Relaxed structures from a DFT study of the gas-phase reaction Mo(N(CH3)2)4 + Si(NH2)4 → Mo(NHSi(NH2)3)(N(CH3)2)3 + HN(CH3)2; second reactant: a molecular model of an amino group, surface modeled: silicon nitride

They can include metastable forms and fragments. Learned potentials proposed many of the starting structures.

A free molecule (6 C, 25 H, 1 Mo, 7 N and 1 Si atoms, singlet), relaxed in ωB97X-D3(BJ):
40
pbc="F F F"
Mo 0.092 0.036 0.285
C 2.988 -0.873 0.09
H 3.224 -1.95 -0.047
H 3.875 -0.41 0.565
H 2.866 -0.419 -0.904
N 1.803 -0.669 0.888
C 1.949 -1.186 2.238
H 2.141 -2.278 2.241
H 1.034 -1.004 2.821
H 2.792 -0.698 2.766
C 0.704 1.606 -2.237
H 1.59 0.958 -2.196
H 1.055 2.651 -2.337
H 0.139 1.364 -3.162
N -0.097 1.441 -1.044
C -1.201 2.386 -0.99
H -1.893 2.26 -1.847
H -0.835 3.431 -1.016
H -1.777 2.247 -0.065
C -1.461 0.822 2.775
H -2.166 1.677 2.821
H -2.027 -0.07 2.473
H -1.092 0.655 3.807
N -0.373 1.072 1.853
C 0.407 2.228 2.256
H 0.865 2.086 3.255
H -0.214 3.145 2.307
H 1.217 2.406 1.532
N -1.429 -1.278 0.186
H -2.251 -1.3 0.771
Si -1.342 -1.841 -1.405
N -2.075 -0.996 -2.717
H -1.897 -0.004 -2.786
H -3.043 -1.194 -2.923
N -1.878 -3.458 -1.583
H -1.947 -3.913 -2.479
H -1.808 -4.11 -0.819
N 0.377 -1.466 -1.602
H 1.016 -2.164 -1.244
H 0.674 -1.19 -2.528

A free molecule (6 C, 25 H, 1 Mo, 7 N and 1 Si atoms, triplet), relaxed in ωB97X-D3(BJ):
40
pbc="F F F"
Mo 0.191 -0.041 -0.029
C -2.767 -0.353 -0.438
H -3.447 0.515 -0.311
H -3.384 -1.266 -0.323
H -2.395 -0.349 -1.472
N -1.672 -0.347 0.512
C -2.138 -0.581 1.866
H -1.3 -0.513 2.57
H -2.896 0.175 2.156
H -2.614 -1.576 1.974
C 0.553 -2.335 1.913
H 0.339 -2.446 2.997
H 1.332 -3.089 1.666
H -0.357 -2.613 1.36
N 0.967 -0.992 1.576
C 2.215 -0.657 2.216
H 2.133 -0.689 3.323
H 3.035 -1.36 1.944
H 2.552 0.351 1.935
C 0.49 -1.329 -2.747
H 1.269 -0.993 -3.462
H 0.226 -2.368 -3.023
H -0.41 -0.717 -2.906
N 0.94 -1.26 -1.369
C 1.997 -2.229 -1.132
H 1.638 -3.268 -1.272
H 2.389 -2.132 -0.114
H 2.837 -2.076 -1.838
N 0.994 1.76 0.379
H 1.491 2.001 1.222
Si -0.02 2.787 -0.498
N -1.539 3.315 0.111
H -1.569 4.17 0.646
H -2.134 2.614 0.531
N -0.475 1.523 -1.67
H 0.152 1.435 -2.461
H -1.424 1.583 -2.015
N 0.761 4.189 -1.074
H 1.757 4.214 -1.211
H 0.279 4.945 -1.532

The products' complex (8 C, 32 H, 1 Mo, 8 N and 1 Si atoms, singlet), relaxed in ωB97X-D3(BJ):
50
pbc="F F F"
Mo 0.091 -0.021 0.985
C -0.415 1.403 3.538
H -0.029 2.182 2.867
H 0.194 1.413 4.465
H -1.448 1.683 3.824
N -0.379 0.099 2.888
C -0.95 -0.901 3.769
H -0.508 -0.822 4.781
H -2.047 -0.793 3.885
H -0.74 -1.92 3.421
C -1.641 2.169 -0.057
H -0.797 2.712 0.387
H -2.541 2.391 0.551
H -1.824 2.579 -1.071
N -1.364 0.737 -0.1
C -2.527 0.014 -0.597
H -3.293 -0.16 0.185
H -3.02 0.584 -1.406
H -2.236 -0.952 -1.035
C 1.337 0.18 -3.352
H 1.671 1.237 -3.403
H 1.949 -0.342 -2.602
H 1.533 -0.282 -4.334
N -0.071 0.032 -3.015
C -0.944 0.773 -3.912
H -0.854 0.373 -4.936
H -1.992 0.656 -3.597
H -0.714 1.858 -3.956
C 2.479 1.51 1.851
H 2.221 0.957 2.765
H 3.428 1.095 1.456
H 2.672 2.566 2.123
N 1.405 1.401 0.877
C 1.742 2.115 -0.341
H 1.945 3.185 -0.139
H 0.918 2.051 -1.064
H 2.65 1.696 -0.82
N -0.844 -2.163 0.833
H -1.754 -2.254 0.401
H -0.882 -2.656 1.715
Si 0.505 -2.652 -0.233
N 0.043 -2.81 -1.86
H -0.41 -3.637 -2.213
H -0.102 -1.984 -2.436
N 1.413 -1.274 0.115
H 2.344 -1.042 -0.186
H -0.238 0.327 -2.055
N 1.044 -4.213 0.255
H 1.58 -4.756 -0.406
H 1.4 -4.348 1.19
